Computed values

HSE06+D3 gives VF5 (P4/n, tetragonal) (P = 6 GPa) a lowest optical phonon at the zone centre (negative if imaginary) of 108.8 cm⁻¹.

HSE06 gives Ti3RhNi2 (P4/mmm, tetragonal) an elastic constant C44 of 3.97 GPa and a Poisson's ratio (Hill average) of 0.440.

PET-OMat-S (machine-learned potential) gives Cd2Be2S3Se (Pmm2) (remark: without LO-TO splitting) a top optical phonon of 544 cm-1.

LDA (VWN) gives TaPd2Ni (P4/mmm) a theoretical band gap of 0.00 eV.